Calculations on In2MgF4 (space group I4/mmm) with r2SCAN + spin-orbit coupling yield a valence spin splitting of 0.00 meV, a valence spin splitting coefficient α of 0.00 eV Å, a conduction spin splitting of 0.00 meV and a conduction spin splitting coefficient α of 0.00 eV Å. Calculations on ScYO2Se (space group P21/m) with r2SCAN + spin-orbit coupling yield a valence spin splitting of 0.00 meV, a valence spin splitting coefficient α of 0.00 eV Å, a conduction spin splitting of 0.00 meV and a conduction spin splitting coefficient α of 0.00 eV Å. Calculations on BaIn(BO3)F2 (space group P63/m) with r2SCAN + spin-orbit coupling yield a valence spin splitting of 0.00 meV, a valence spin splitting coefficient α of 0.00 eV Å, a conduction spin splitting of 0.00 meV and a conduction spin splitting coefficient α of 0.00 eV Å. With r2SCAN + spin-orbit coupling, we obtain for GaSnI2Cl (space group Cmcm) a valence spin splitting of 0.00 meV, a valence spin splitting coefficient α of 0.00 eV Å, a conduction spin splitting of 0.00 meV and a conduction spin splitting coefficient α of 0.00 eV Å. Calculations on Zn3SrBa2F12 (space group R-3m) with r2SCAN + spin-orbit coupling yield a valence spin splitting of 0.00 meV, a valence spin splitting coefficient α of 0.00 eV Å, a conduction spin splitting of 0.00 meV and a conduction spin splitting coefficient α of 0.00 eV Å. Calculations on YNaKF5 (space group C2/c) with r2SCAN + spin-orbit coupling yield a valence spin splitting of 0.00 meV, a valence spin splitting coefficient α of 0.00 eV Å, a conduction spin splitting of 0.00 meV and a conduction spin splitting coefficient α of 0.00 eV Å. Calculations on ordered BiSeI0.5Cl0.5 (space group P3m1) with r2SCAN + spin-orbit coupling yield a valence spin splitting of 87 meV, a conduction spin splitting of 170 meV and a conduction spin splitting coefficient α of 1.7 eV Å. Calculations on Rb2BeGeCl6 (space group R3m) with r2SCAN + spin-orbit coupling yield a valence spin splitting of 4 meV, a conduction spin splitting of 0.00 meV and a conduction spin splitting coefficient α of 0.06 eV Å. Calculations on SnGa2MgO6 (space group R3) with r2SCAN + spin-orbit coupling yield a valence spin splitting of 8 meV and a conduction spin splitting of 0.00 meV. With r2SCAN + spin-orbit coupling, we obtain for TiP2S8 (space group P-4n2) a valence spin splitting of 2 meV and a conduction spin splitting of 0.00 meV. Calculations on Mo3Bi10O24 (space group C2) with r2SCAN + spin-orbit coupling yield a valence spin splitting of 11 meV, a conduction spin splitting of 86 meV and a conduction spin splitting coefficient α of 0.35 eV Å. Calculations on V2CaK2O7 (space group P-1) with r2SCAN + spin-orbit coupling yield a valence spin splitting of 0.00 meV, a valence spin splitting coefficient α of 0.00 eV Å, a conduction spin splitting of 0.00 meV and a conduction spin splitting coefficient α of 0.00 eV Å. Calculations on C9H8N2O7S (space group P-1) with r2SCAN + spin-orbit coupling yield a valence spin splitting of 0.00 meV, a valence spin splitting coefficient α of 0.00 eV Å, a conduction spin splitting of 0.00 meV and a conduction spin splitting coefficient α of 0.00 eV Å. With r2SCAN + spin-orbit coupling, we obtain for ordered Hg0.5Cd0.5InI2 (space group C2/m) a valence spin splitting of 0.00 meV, a valence spin splitting coefficient α of 0.00 eV Å, a conduction spin splitting of 0.00 meV and a conduction spin splitting coefficient α of 0.00 eV Å. With r2SCAN + spin-orbit coupling, we obtain for NbPaSrO6 (space group P-31c) a valence spin splitting of 0.00 meV, a valence spin splitting coefficient α of 0.00 eV Å, a conduction spin splitting of 0.00 meV and a conduction spin splitting coefficient α of 0.00 eV Å. With r2SCAN + spin-orbit coupling, we obtain for SnIrV (space group F-43m) a valence spin splitting of 0.00 meV, a valence spin splitting coefficient α of 0.07 eV Å and a conduction spin splitting of 0.00 meV.